{"formula": "Ba3Si2B6O16", "sg": "P-1, #2", "case": "(011) slab", "xc": "band alignment in G0W0 (on r2SCAN's bands)", "G0W0 ionization potential of the most stable surface [eV]": 8.83, "G0W0 electron affinity [eV]": 0.07}
{"formula": "CdZn4Se4S", "sg": "Imm2, #44", "case": "(010) slab", "xc": "band alignment in G0W0 (on r2SCAN's bands)", "G0W0 ionization potential of the most stable surface [eV]": 6.96, "G0W0 electron affinity [eV]": 4.33}
{"formula": "Sr3Al2O6 (tristrontium aluminate)", "sg": "I4/mmm, #139", "case": "(001) slab", "xc": "band alignment in G0W0 (on r2SCAN's bands)", "G0W0 ionization potential of the most stable surface [eV]": 5.25, "depth of the G0W0 conduction band minimum below the vacuum level at the most stable surface [eV]": 0.67}
{"formula": "ordered Mg0.8Hg0.2S", "sg": "I-4, #82", "case": "(210) slab", "xc": "band alignment in G0W0 (on r2SCAN's bands)", "G0W0 ionization potential of the most stable surface [eV]": 7.83, "G0W0 electron affinity [eV]": 3.63}
{"formula": "Bi5Ta3O15", "sg": "Pnc2, #30", "case": "(100) slab", "xc": "band alignment in G0W0 (on r2SCAN's bands)", "remark": "a learned potential puts a cut that couldn't be used 0.24 J/m² lower; the crystal distorts in a learned potential", "G0W0 ionization potential of the most stable surface [eV]": 4.68, "G0W0 electron affinity [eV]": 1.54}
{"formula": "orthorhombic LaInO3", "sg": "Pnma", "case": "(100) surface", "xc": "band alignment in G0W0 (on r2SCAN's bands)", "remark": "about 0.4 eV less on a face of like energy", "G0W0 ionization potential of the most stable surface [eV]": 7.19, "G0W0 electron affinity [eV]": 2.41}
{"formula": "InSiSe3", "sg": "P-31m", "case": "(0001) surface", "xc": "band alignment in G0W0 (on r2SCAN's bands)", "G0W0 ionization potential of the most stable surface [eV]": 6.87, "depth of the G0W0 conduction band minimum below the vacuum level at the most stable surface [eV]": 5.00}
{"formula": "Sc2TeO6 (scandium tellurate)", "sg": "P321, #150", "case": "(03-32) slab", "xc": "band alignment in G0W0 (on r2SCAN's bands)", "remark": "about 0.4 eV more on a face of like energy", "G0W0 ionization potential of the most stable surface [eV]": 8.82, "G0W0 electron affinity [eV]": 3.02}
{"formula": "Ba5(PO4)3F (barium fluoride phosphate)", "sg": "P6_3/m, #176", "case": "(0001) slab", "xc": "band alignment in G0W0 (on r2SCAN's bands)", "G0W0 ionization potential of the most stable surface [eV]": 7.09, "depth of the G0W0 conduction band minimum below the vacuum level at the most stable surface [eV]": -1.14}
{"formula": "GaSiO3", "sg": "C2/c, #15", "case": "(100) slab", "xc": "G₀W₀@r2SCAN, with the vacuum from r2SCAN", "G0W0 ionization potential of the most stable surface [eV]": 7.04, "depth of the G0W0 conduction band minimum below the vacuum level at the most stable surface [eV]": 1.56}
{"formula": "BaMg2S3", "sg": "Immm, #71", "case": "(010) slab", "xc": "band alignment in G0W0 (on r2SCAN's bands)", "G0W0 ionization potential of the most stable surface [eV]": 6.37, "G0W0 electron affinity [eV]": 2.62}
{"formula": "Nd(HCO2)3 (neodymium formate)", "sg": "R3m, #160", "case": "(11-20) slab", "xc": "band alignment in G0W0 (on r2SCAN's bands)", "remark": "4f levels left out", "G0W0 ionization potential of the most stable surface [eV]": 8.85, "depth of the G0W0 conduction band minimum below the vacuum level at the most stable surface [eV]": 1.08}